Simulation summary

Crystal; Space group; Functional; Result
Zn4InGaO7; P63/mmc; r²SCAN; "Pugh's ratio B/G 3.10; longitudinal sound velocity 6.23 km/s; shear wave velocity 2.96 km/s; average elastic wave velocity v_m 3.33 km/s; θ_Debye 436 K; κ_min 1.3 W/m-K"
Ca4Pd3Au; No. 25; r²SCAN; "Bader volume averaged over Ca sites 14.6 Å3; Bader volume averaged over Pd sites 32.4 Å3; Bader volume averaged over Au sites 34.1 Å3"
Tl4O3; P21/m; r²SCAN+rVV10; "elastic constant C44 11.4 GPa; elastic constant C55 13.6 GPa; elastic constant C66 21.7 GPa; elastic constant C15 0.0 GPa; elastic constant C25 0.3 GPa; elastic constant C35 -0.9 GPa"
BaCo2Si2O7; C2/c; r²SCAN+U; "Curie temperature T_C 9.1 K; mean-field ordering temperature 29 K; Weiss temperature θ_W -21 K; magnon energy bandwidth 6.6 meV"